Task: estimate the DFT-LDA result for a 2D form of HfS<sub>4</sub>Sn in C2/m, no. 12 (thickness of 2 layers).
Answer: electron affinity 6.61 eV

Q: What does DFT-LDA give for the Cd<sub>2</sub>HgTe<sub>3</sub>(100) surface in I-4m2, no. 119 (thickness t = 4.7 Å)?
A: The electron affinity is 3.88 eV.

Q: What does DFT-LDA give for the (110) surface of silver indium telluride (AgInTe<sub>2</sub>) in I-42d, no. 122 (thickness t = 4.5 Å)?
A: The electron affinity is 4.06 eV.

Q: What does r²SCAN give for a 2D form of platinum ditelluride (PtTe<sub>2</sub>)?
A: The electron affinity is 4.07 eV.

Task: estimate the HSE06@PBE result for the (001) surface of scheelite-type YAsO4 in I41/a (5.6 Å film).
Answer: electron affinity 2.90 eV

Task: estimate the SCAN result for the (110) surface of hafnium titanate (HfTiO<sub>4</sub>) in I4<sub>1</sub>md, no. 109 (thickness t = 9.4 Å).
Answer: electron affinity 4.65 eV

Q: What does HSE06+D3(BJ) give for a 2D form of arsenic(III) iodide (AsI<sub>3</sub>) in P-31m, no. 162 (1 layer thick)?
A: The electron affinity is 3.80 eV.

Q: What does HSE give for the zinc blende cadmium telluride(110) surface (thickness t = 9.3 Å)?
A: The electron affinity is 3.48 eV.
In the lab, CdTe (F-43m) shows an electron affinity of 4.28 eV (p-type).